* Na$_{2}$In$_{4}$I$_{3}$Cl$_{3}$ (C2, monoclinic): WC (remark: doubtful: it includes the strain energy of another functional's geometry) E$_{mix}$ (ref. NaIn$_{2}$I$_{3}$ and NaIn$_{2}$Cl$_{3}$, both Immm) -11.99 meV atom⁻¹